DFT results

- GaN (wurtzite), Sc content 50% of cation sites, (0001) film at 0% biaxial strain, one quasi-random Ga24Sc24N48 cell, uniform polarization reversal through the layered hexagonal structure: r²SCAN (remark: the same calculation in r2SCAN+rVV10 missed its lab check; real films switch at far lower fields) ideal coercive field from the steepest point of the switching energy profile, forward 16.5 MV/cm, intrinsic coercive field for backward switching, from the steepest slope of the energy path 16.3 MV/cm
- polar orthorhombic (Pca21) Hf0.5Zr0.5O2 with Ge on 6.25% of the cation sites, (111) film at -1% biaxial strain, one quasi-random Hf15Zr15Ge2O64 cell, uniform polarization reversal with oxygen crossing the cation planes, through Pbcm: GGA-PBEsol (remark: the same calculation in r2SCAN+rVV10 missed its lab check; real films switch at far lower fields) ideal coercive field from the steepest point of the switching energy profile, forward 16.9 MV/cm, intrinsic coercive field for backward switching, from the steepest slope of the energy path 17.3 MV/cm
- Al,Si-codoped polar orthorhombic (Pca2_1) HfO2 with Al on 6.25% and Si on 3.12% of the cation sites and compensating vacancies on 1.56% of the O sites, stress-free, one quasi-random Hf29Al2SiO63 cell, uniform polarization reversal with oxygen crossing the cation planes, through Pbcm: DFT-LDA (remark: the same calculation in r2SCAN+rVV10 missed its lab check; real films switch at far lower fields) ideal coercive field from the steepest point of the switching energy profile, forward 22.5 MV/cm, intrinsic coercive field for backward switching, from the steepest slope of the energy path 16.0 MV/cm
- polar Pca2₁ phase of HfO2 with 6.25 cat.% Al and compensating vacancies on 1.56% of O sites, (001) film at -2% biaxial strain, one quasi-random Hf30Al2O63 cell, uniform polarization reversal through the tetragonal structure: r2SCAN+rVV10 (remark: this method missed its lab check; real films switch at far lower fields) ideal coercive field from the steepest point of the switching energy profile, forward 11.6 MV/cm, intrinsic coercive field for backward switching, from the steepest slope of the energy path 10.0 MV/cm
- Ge-substituted wurtzite Zn0.67Mg0.33O (cation-site fraction 2.08%) with compensating cation vacancies (cation-site fraction 2.08%), stress-free, one quasi-random Zn30Mg16GeO48 cell, uniform polarization reversal through the layered hexagonal structure: r²SCAN (remark: the same calculation in r2SCAN+rVV10 missed its lab check; real films switch at far lower fields) ideal coercive field from the steepest point of the switching energy profile, forward 11.9 MV/cm, intrinsic coercive field for backward switching, from the steepest slope of the energy path 9.2 MV/cm
- wurtzite GaN with Ca on 25% of the cation sites and Si on 25% of the cation sites, stress-free, one quasi-random Ga24Ca12Si12N48 cell, uniform polarization reversal through the layered hexagonal structure: DFT-LDA (remark: the same calculation in r2SCAN+rVV10 missed its lab check; real films switch at far lower fields) ideal coercive field from the steepest point of the switching energy profile, forward 37.1 MV/cm, intrinsic coercive field for backward switching, from the steepest slope of the energy path 44.4 MV/cm
- polar orthorhombic (Pca21) HfO2 with Ba on 3.12% of the cation sites and compensating vacancies on 1.56% of the O sites, (001) film at -1% biaxial strain, one quasi-random Hf31BaO63 cell, uniform polarization reversal with oxygen crossing the cation planes, through Pbcm: r2SCAN+rVV10 (remark: this method missed its lab check; real films switch at far lower fields) ideal coercive field from the steepest point of the switching energy profile, forward 21.3 MV/cm, intrinsic coercive field for backward switching, from the steepest slope of the energy path 19.5 MV/cm
- wurtzite AlN with Mg on 12.5% of the cation sites and Mo on 4.17% of the cation sites, stress-free, one quasi-random Al40Mg6Mo2N48 cell, uniform polarization reversal through the layered hexagonal structure: GGA-PBEsol (remark: the same calculation in r2SCAN+rVV10 missed its lab check; real films switch at far lower fields) ideal coercive field from the steepest point of the switching energy profile, forward 16.7 MV/cm, intrinsic coercive field for backward switching, from the steepest slope of the energy path 17.2 MV/cm
- polar Pca2₁ phase of ZrO2 with 3.12 cat.% Ca and compensating vacancies on 1.56% of O sites, stress-free, one quasi-random Zr31CaO63 cell, uniform polarization reversal through the tetragonal structure: r2SCAN+rVV10 (remark: this method missed its lab check; real films switch at far lower fields) ideal coercive field from the steepest point of the switching energy profile, forward 7.9 MV/cm, intrinsic coercive field for backward switching, from the steepest slope of the energy path 5.8 MV/cm
- polar o-HfO2 co-doped on the cation sublattice with Lu (3.12%) and Nb (3.12%), stress-free, one quasi-random Hf30LuNbO64 cell, uniform polarization reversal with the polar and spacer layers swapping roles: r²SCAN (remark: the same calculation in r2SCAN+rVV10 missed its lab check; another path to the same state is lower; real films switch at far lower fields) ideal coercive field from the steepest point of the switching energy profile, forward 18.3 MV/cm, intrinsic coercive field for backward switching, from the steepest slope of the energy path 17.1 MV/cm
- polar orthorhombic (Pca21) Hf0.5Zr0.5O2 with Gd on 3.12% of the cation sites and Ta on 3.12% of the cation sites, stress-free, one quasi-random Hf15Zr15GdTaO64 cell, uniform polarization reversal with the polar and spacer layers swapping roles: r2SCAN+rVV10 (remark: this method missed its lab check; another path to the same state is lower; real films switch at far lower fields) ideal coercive field from the steepest point of the switching energy profile, forward 14.6 MV/cm, intrinsic coercive field for backward switching, from the steepest slope of the energy path 15.4 MV/cm
- (Mg, Ti)-codoped w-GaN with Mg on 25% and Ti on 25% of cation sites, stress-free, one quasi-random Ga24Mg12Ti12N48 cell, uniform polarization reversal through the layered hexagonal structure: r2SCAN+rVV10 (remark: this method missed its lab check; real films switch at far lower fields) ideal coercive field from the steepest point of the switching energy profile, forward 17.0 MV/cm, intrinsic coercive field for backward switching, from the steepest slope of the energy path 14.9 MV/cm
- wurtzite AlN with Lu on 4.17% of the cation sites, stress-free, one quasi-random Al46Lu2N48 cell, uniform polarization reversal through the layered hexagonal structure: GGA-PBEsol (remark: the same calculation in r2SCAN+rVV10 missed its lab check; real films switch at far lower fields) ideal coercive field from the steepest point of the switching energy profile, forward 26.0 MV/cm, intrinsic coercive field for backward switching, from the steepest slope of the energy path 26.0 MV/cm
- HfO2 (Pca2₁) doped with Zr at 50% of the cation sublattice, stress-free, one quasi-random Hf16Zr16O64 cell, uniform polarization reversal through the tetragonal structure: r2SCAN+rVV10 (remark: this method missed its lab check; real films switch at far lower fields) ideal coercive field from the steepest point of the switching energy profile, forward 15.0 MV/cm, intrinsic coercive field for backward switching, from the steepest slope of the energy path 15.1 MV/cm
- polar orthorhombic ZrO2 containing Ce on 6.25% of the cation sites in a planar arrangement, adjacent cation planes normal to the b axis being filled in turn, stress-free, Zr30Ce2O64 cell, uniform polarization reversal with the polar and spacer layers swapping roles: DFT-LDA (remark: the same calculation in r2SCAN+rVV10 missed its lab check; real films switch at far lower fields) ideal coercive field from the steepest point of the switching energy profile, forward 8.7 MV/cm, intrinsic coercive field for backward switching, from the steepest slope of the energy path 8.7 MV/cm
- ZrO2 (Pca2₁) doped with Ti at 6.25% of the cation sublattice, (111) film at +1% biaxial strain, one quasi-random Zr30Ti2O64 cell, uniform polarization reversal with oxygen crossing the cation planes, through Pbcm: r²SCAN (remark: the same calculation in r2SCAN+rVV10 missed its lab check; real films switch at far lower fields) ideal coercive field from the steepest point of the switching energy profile, forward 13.4 MV/cm, intrinsic coercive field for backward switching, from the steepest slope of the energy path 14.1 MV/cm
- polar Pca2₁ phase of ZrO2 with 3.12 cat.% Mg and compensating vacancies on 1.56% of O sites, (001) film at -2% biaxial strain, one quasi-random Zr31MgO63 cell, uniform polarization reversal with the polar and spacer layers swapping roles: GGA-PBEsol (remark: the same calculation in r2SCAN+rVV10 missed its lab check; real films switch at far lower fields) ideal coercive field from the steepest point of the switching energy profile, forward 8.4 MV/cm, intrinsic coercive field for backward switching, from the steepest slope of the energy path 6.6 MV/cm
- HfO2:(Nb,N) in the polar Pca2₁ phase, 12.5% cation-site Nb and 6.25% anion-site N, stress-free, one quasi-random Hf28Nb4O60N4 cell, uniform polarization reversal through the tetragonal structure: r2SCAN+rVV10 (remark: this method missed its lab check; the tetragonal structure is distorted; real films switch at far lower fields) ideal coercive field from the steepest point of the switching energy profile, forward 16.5 MV/cm, intrinsic coercive field for backward switching, from the steepest slope of the energy path 16.9 MV/cm
- ZnO (wurtzite), Mg content 50% of cation sites, (0001) film at +2% biaxial strain, one quasi-random Zn24Mg24O48 cell, uniform polarization reversal through the layered hexagonal structure: r2SCAN+rVV10 (remark: this method missed its lab check; real films switch at far lower fields) ideal coercive field from the steepest point of the switching energy profile, forward 10.2 MV/cm, intrinsic coercive field for backward switching, from the steepest slope of the energy path 10.2 MV/cm
- polar orthorhombic (Pca21) Hf0.5Zr0.5O2 with Y on 6.25% of the cation sites, Ga on 6.25% of the cation sites and compensating vacancies on 3.12% of the O sites, stress-free, one quasi-random Hf14Zr14Y2Ga2O62 cell, uniform polarization reversal through the tetragonal structure: r2SCAN+rVV10 (remark: this method missed its lab check; the tetragonal structure is distorted; real films switch at far lower fields) ideal coercive field from the steepest point of the switching energy profile, forward 7.7 MV/cm, intrinsic coercive field for backward switching, from the steepest slope of the energy path 4.0 MV/cm
- polar Pca2₁ phase of ZrO2 with 6.25 cat.% Al and compensating vacancies on 1.56% of O sites, (001) film at -1% biaxial strain, one quasi-random Zr30Al2O63 cell, uniform polarization reversal with oxygen crossing the cation planes, through Pbcm: r²SCAN (remark: the same calculation in r2SCAN+rVV10 missed its lab check; real films switch at far lower fields) ideal coercive field from the steepest point of the switching energy profile, forward 16.7 MV/cm, intrinsic coercive field for backward switching, from the steepest slope of the energy path 12.3 MV/cm
- polar orthorhombic (Pca21) ZrO2, (111) film at +2% biaxial strain, uniform polarization reversal with the polar and spacer layers swapping roles: r2SCAN+rVV10 (remark: this method missed its lab check; another path to the same state is lower; real films switch at far lower fields) ideal coercive field from the steepest point of the switching energy profile, forward 13.1 MV/cm, intrinsic coercive field for backward switching, from the steepest slope of the energy path 13.2 MV/cm
- polar Pca2₁ phase of Hf0.5Zr0.5O2 with 6.25 cat.% Ga and compensating vacancies on 1.56% of O sites, (001) film at 0% biaxial strain, one quasi-random Hf15Zr15Ga2O63 cell, uniform polarization reversal through the tetragonal structure: DFT-LDA (remark: the same calculation in r2SCAN+rVV10 missed its lab check; real films switch at far lower fields) ideal coercive field from the steepest point of the switching energy profile, forward 7.0 MV/cm, intrinsic coercive field for backward switching, from the steepest slope of the energy path 4.1 MV/cm
- La,Ga-codoped polar orthorhombic (Pca2_1) ZrO2 with La on 3.12% and Ga on 3.12% of the cation sites and compensating vacancies on 1.56% of the O sites, stress-free, one quasi-random Zr30LaGaO63 cell, uniform polarization reversal through the tetragonal structure: r2SCAN+rVV10 (remark: this method missed its lab check; real films switch at far lower fields) ideal coercive field from the steepest point of the switching energy profile, forward 8.3 MV/cm, intrinsic coercive field for backward switching, from the steepest slope of the energy path 5.6 MV/cm